Calculated properties

Task: estimate the HSE06+D3(BJ) result for MoW<sub>3</sub>S<sub>4</sub>Se<sub>4</sub> in P1.
Answer: formation energy referenced to the Cm phases of MoSSe and WSSe -1.924 meV atom⁻¹